a-InGaZnO (In:Ga:Zn = 1:1:4), O atom (bonded to 2 In and 2 Zn; 3.98 Å from the defect) at interstitial H (charge -1; as H on metal; nearest metals Ga at 1.6 Å, Zn at 2.6 Å, Zn at 2.9 Å, Zn at 3.0 Å and Zn at 3.0 Å) by LAK on r²SCAN geometries (remark: such values missed their lab check; a learned potential made the glass; usually not the lowest form at this charge) -> C_Q (e²qQ/h) of ¹⁷O -3.50 MHz
amorphous InGaZnO4 quenched at 3 K/ps, O atom (bonded to 1 In, 1 Ga and 2 Zn at 1.91 to 2.33 Å), pristine, quenched model 1 by r²SCAN (remark: such values missed their lab check; a learned potential made the glass) -> C_Q (e²qQ/h) of ¹⁷O 3.67 MHz, quadrupolar asymmetry parameter ηQ 0.68
a-InGaZnO (In:Ga:Zn = 1:3:6), O atom (bonded to 1 Ga and 3 Zn; 3.36 Å from the defect) at an O vacancy holding one H (charge -1; as H on metal; the missing O was bonded to 2 Ga and 2 Zn; nearest metals Ga at 1.3 Å, Zn at 1.8 Å, Zn at 2.0 Å, Zn at 3.1 Å and Ga at 3.6 Å) by HSE06 on r²SCAN geometries (remark: such values missed their lab check; a learned potential made the glass; metals trap two of the electrons, and in HSE06 such forms are almost never as stable as charge +1; includes a lasting rearrangement of the glass) -> C_Q (e²qQ/h) of ¹⁷O 2.50 MHz
a-InGaZnO (In:Ga:Zn = 4:2:3), O atom (bonded to 1 Ga and 3 Zn; 3.86 Å from the defect) at an O vacancy (charge +2; the missing O was bonded to 2 In, 1 Ga and 1 Zn; nearest metals Zn at 2.0 Å, In at 2.2 Å, Ga at 2.3 Å, In at 2.6 Å and Zn at 3.1 Å) by r²SCAN (remark: such values missed their lab check; a learned potential made the glass) -> C_Q (e²qQ/h) of ¹⁷O 2.26 MHz, quadrupolar asymmetry parameter ηQ 0.75